First-principles data

| Crystal | Case | Functional | Remark | Result |
|---|---|---|---|---|
| In-Ga-Zn oxide (amorphous, 4:2:3 metal atomic ratio) | O atom (bonded to 1 In, 1 Ga and 1 Zn at 1.84 to 2.10 Å), defect-free, quenched sample 4 | LAK on r2SCAN geometries | such values missed their lab check; a learned potential made the glass | C_Q(¹⁷O) 4.30 MHz |
| SiHCl3(a) → SiHCl2(a) + Cl(a) on the Co(0001) facet | - | harmonic transition-state theory on RPBE//rev-vdW-DF2 | it probably has a faster way to split; the saddle is mainly another motion than the bond's breaking; a reactant or product has no intact minimum; further bonds break past the saddle; the reactant is unbound in this method, so this means little | log10(k_1/s⁻¹), forward step, T = 200 °C 2.7; log10(k_1/s⁻¹), forward step, T = 300 °C 4.4; log10(k_1/s⁻¹), forward step, T = 400 °C 5.6 |
| bare CoSi2(111), ending in a Si-Co-Si trilayer | C atom (in C4H10AlO; bonded to 3 H and C; one of 2 alike) of reacted AlMe2(OiPr) (split into C4H10AlO (on Co and Si) and CH3 (on Si)), coverage 0.91 per nm² | r2SCAN+rVV10 | other products may be lower | d_C-H 1.09 Å; C-C bond distance 1.51 Å; height above the topmost non-hydrogen atom of the adsorbate-free surface 3.6 Å |
| gas-phase reaction CH3C(O)OH + SiCl(OSiH3)3 → HCl + Si(OSiH3)3(OC(O)(CH3)) | second reactant: a molecular model of a chloride; surface modeled: silica | ωB97X-D3(BJ) | - | ΔS_r(T = 298 K, P = 1 bar) -56.2 J/(mol K); change in zero-point energy on reaction -8.7 kJ mol⁻¹ |